Simulation summary

At the r2SCAN ΔSCF on r2SCAN+rVV10 geometries level, an F atom (bonded to Al; accepting 2 H bonds from O) of intact adsorbed AlMe2F on hydroxylated α-Al2O3(0001), with 15.3 bridging OH per nm² (coverage 0.73 per nm²) (remark: not checked against measurements) shows a core-level F 1s binding-energy shift (relative to F bonded to Al in gaseous AlMe2F) of -1.97 eV, an initial-state part of the F 1s shift (relative to F bonded to Al in gaseous AlMe2F) of -0.78 eV and a final-state (screening) part of the F 1s shift (relative to F bonded to Al in gaseous AlMe2F) of -1.19 eV. According to r2SCAN ΔSCF on r2SCAN+rVV10 geometries, an F atom (in C5HF6O2; bonded to C; one of 6 alike) of reacted hexafluoroacetylacetone (enol) (split into C5HF6O2 (on Hf) and H (on O)) on amorphous HfO2 with 6.7 OH per nm² (coverage 0.84 per nm²) (remark: not checked against measurements; one small patch, and a learned potential made the glass; other products may be lower) has a core-level F 1s binding-energy shift (relative to F bonded to C in gaseous Hhfac, 1.34 Å from its heavy neighbour) of -1.90 eV, an initial-state part of the F 1s shift (relative to F bonded to C in gaseous Hhfac, 1.34 Å from its heavy neighbour) of -0.83 eV and a final-state (screening) part of the F 1s shift (relative to F bonded to C in gaseous Hhfac, 1.34 Å from its heavy neighbour) of -1.07 eV. At the r2SCAN ΔSCF level, F at an interstitial site next to S substituting for O in alpha-quartz silicon(IV) oxide (P3$_2$21, #154) (charge +1, atom: F with 1 S at 1.63 Å, part of the defect) (remark: such values missed their lab check, which had only other elements; less sure, as charge may have moved towards the hole) shows a core-level F 1s binding-energy shift (relative to F on O's site at charge +1) of -2.24 eV and a final-state (screening) part of the F 1s shift (relative to F on O's site at charge +1) of -1.04 eV. At the HSE06 ΔSCF on r2SCAN geometries level, F at an interstitial site next to a substitutional C atom in diamond cubic elemental silicon (Fd$\bar{3}$m, #227) (charge +1, atom: F with 2 Si at 1.74 to 1.79 Å, part of the defect) (remark: such values missed their lab check, which had only other elements; one k-point can split like atoms by about 0.3 eV) shows a core-level F 1s binding-energy shift (relative to interstitial F at charge +1) of 0.02 eV. According to PBEsol ΔSCF on r2SCAN+rVV10 geometries, an F atom (bonded to 3 Ru of the surface; one of 3 alike) of reacted SF6 (split into F3S (on Ru) and 3 × F (on Ru)) on bare Ru(0001) (coverage 0.99 per nm²) (remark: not checked against measurements; other products may be lower) has a core-level F 1s binding-energy shift (relative to F bonded to S in gaseous SF6, after adding the adsorbate-free surface's work function) of -6.34 eV.